Simulation summary

formula; space group; system; functional; remark; result
LaRu2GeSi; I4mm; -; vdW-DF-cx; -; density of states N(E) averaged over approximately E_F ± 0.2 eV 0.448 states/eV per atom
V2WO6; C2; spin-restricted; DFT (PBEsol); -; "density of states N(E) averaged over approximately E_F ± 0.2 eV 0.700 states/eV per atom; energy relative to the ferromagnetically initialized configuration 64.41 meV per V atom"
AlCuCoRu; P4mm; +6.75% shear, axes [001] and [110]; rMS-RPBEl; -; "density of states N(E) averaged over approximately E_F ± 0.2 eV 0.901 states/eV per atom; mean Fermi velocity ⟨v_F⟩ 2.854 10⁵ m/s; spin polarization near the Fermi level -45.48 %; maximum site-projected spin moment 1.234 Bohr magnetons"
FeCo4Pt; P6/mmm; +4.5% shear strain between [0001] and [11-20]; optB88-vdW; -; "density of states N(E) averaged over approximately E_F ± 0.2 eV 0.846 states/eV per atom; spin polarization near the Fermi level -67.30 %; maximum site-projected spin moment 2.654 Bohr magnetons"
NiBiO3; R-3c; -; DFT (PBEsol); -; density of states N(E) averaged over approximately E_F ± 0.2 eV 0.435 states/eV per atom
UCuSn; P63/mmc; -; PBEsol+SOC; -; "density of states N(E) averaged over approximately E_F ± 0.2 eV 1.587 states/eV per atom; maximum site-projected spin moment 2.097 Bohr magnetons; maximum on-site orbital magnetic moment (absolute value) 1.103 Bohr magnetons"
PtPd4Ag3Au; Imm2; +1.12% shear strain between [001] and [100]; DFT (PBEsol); -; "density of states N(E) averaged over approximately E_F ± 0.2 eV 0.563 states/eV per atom; strain-induced change in total energy 0.520 meV atom⁻¹; tangential stress 0.943 GPa"
MoSTe; P3m1; on the lattice of TiSTe; DFT-LDA; doubtful; density of states N(E) averaged over approximately E_F ± 0.2 eV 0.346 states/eV per atom